Calculated properties

the surface reaction between N(CH₃)₂* and CH₃OH* giving HN(CH₃)₂* and CH₃O* on molybdenum (110) was studied in optB88-vdW//rev-vdW-DF2 (remark: the same calculation in rev-vdW-DF2 missed its lab check), where its activation barrier from the separately adsorbed reactants equals 0.41 eV.
the reaction CH₃NC(CH₃)O* + O* → CH₃C(O)NCH₂* + OH* on the Rh(111) surface was studied in RPBE//rev-vdW-DF2, where its activation barrier from the separately adsorbed reactants equals 1.68 eV.
Within optB88-vdW//rev-vdW-DF2, the reaction CCHCCHCHO* + O* → CCHCCHCO* + OH* on Ru(0001) (remark: the same calculation in rev-vdW-DF2 missed its lab check) is found to have an activation barrier from the separately adsorbed reactants of 1.68 eV.
Within optB88-vdW//rev-vdW-DF2, the reaction CCHCH₂CCCH₂CHC* + O* → CCHCH₂CCCHCHC* + OH* on the Ir(211) surface (remark: the same calculation in rev-vdW-DF2 missed its lab check) is found to have an activation barrier from the separately adsorbed reactants of 1.13 eV.